Computed values

Sr3Zn4Al2 (C2/m), (001) surface
functional: DFT (PBEsol)
E_surf: 0.55 J/m2

In2CuSe4 (Fd-3m, no. 227)
functional: r2SCAN+rVV10
spectral width of the transparent region above the lowest plasmon frequency: 0.00 eV
energy width of the hyperbolic regime: 0.00 eV
CIE 1976 a,b chroma: 9
color coordinate L*: 51
a* value: -1
CIE 1976 colour parameter b*: -9